DFT results

SCAN+rVV10 predicts that the manganese indium germanide MnInGe (I4mm) has a V/N of 18.1 Å^3/atom.
SevenNet-0 (machine-learned potential) predicts that intermetallic Mg₄CoCu₃ (P4/mmm) has an elastic stiffness c44 of 45.47 GPa, a ν (Hill average) of 0.338, a polycrystalline longitudinal sound velocity of 4.855 km s⁻¹, a transverse wave speed cT in a polycrystalline solid of 2.401 km s⁻¹ and a ΘD (elastic) of 324.3 K.
TPSS gives Ti₄PdPtNi₂Si₄ (Pm) (fixed Hf₄PdPtNi₂Si₄ cell) a conduction-band effective mass of 1.25 m_e.
WC gives the strontium lutetium oxide Sr₂Lu₂O₅ (P4/mmm) (remark: doubtful) a hole effective mass (harmonic mean over directions) of 1.553 m_e.
DFT-r2SCAN gives MoSiC2 (P-4m2) a V/N of 11.8 Å^3/atom.
DFT-r2SCAN predicts that intermetallic Rb₂NaBi (P6₃/mmc) (fixed K₂NaBi cell) has a modulus of rigidity (Hill average) of 9.49 GPa, a VRH Young's modulus of 24.37 GPa, an elastic stiffness c11 of 33.38 GPa, an elastic stiffness c12 of 11.88 GPa and an elastic stiffness c13 of 10.26 GPa.
r2SCAN+D3(BJ) gives C₈H₆Se₂ (P2₁/c) (under an applied pressure of 6 GPa) a lowest optical phonon frequency at Γ (imaginary shown as negative) of 59.17 cm-1.
r2SCAN+SOC gives intermetallic W₃Co₂Al₃ (P6̄2m) ((112̄0) biaxial strain, ε = +1.2%) a V/N of 14.4 Å^3/atom.